DFT (r2SCAN) gives TaZn2Al [P4/mmm] an absorption of a small sphere in water (400 to 700 nm) of 12 μm²/μm³ and an absorption of a small sphere in water (700 to 1350 nm) of 8.2 μm²/μm³.
DFT (r2SCAN) gives orthorhombic Sn5In6Mg [No. 65] an absorption of a small sphere in water (400 to 700 nm) of 4.1 μm²/μm³ and an absorption of a small sphere in water (700 to 1350 nm) of 1.1 μm²/μm³.
r2SCAN+rVV10 predicts that tetragonal Ni5SiS2 [No. 139] has an absorption of a small sphere in water (400 to 700 nm) of 20 μm²/μm³ and an absorption of a small sphere in water (700 to 1350 nm) of 3.8 μm²/μm³.
r2SCAN+rVV10 predicts that trigonal Ga2CoSe4 [No. 164] has an absorption of a small sphere in water (400 to 700 nm) of 7.2 μm²/μm³ and an absorption of a small sphere in water (700 to 1350 nm) of 2.8 μm²/μm³.
DFT (r2SCAN) predicts that orthorhombic PdLa2Si [No. 38] has an absorption of a small sphere in water (400 to 700 nm) of 19 μm²/μm³ and an absorption of a small sphere in water (700 to 1350 nm) of 5.5 μm²/μm³.
DFT (r2SCAN) predicts that ScCoPtAl [F-43m] has an absorption of a small sphere in water (400 to 700 nm) of 15 μm²/μm³ and an absorption of a small sphere in water (700 to 1350 nm) of 5.6 μm²/μm³.
DFT (r2SCAN) gives Ti2AlN [R3m] an absorption of a small sphere in water (400 to 700 nm) of 14 μm²/μm³ and an absorption of a small sphere in water (700 to 1350 nm) of 5.4 μm²/μm³.
DFT (r2SCAN) gives YNiCu [P-6m2] an absorption of a small sphere in water (400 to 700 nm) of 16 μm²/μm³ and an absorption of a small sphere in water (700 to 1350 nm) of 5.3 μm²/μm³.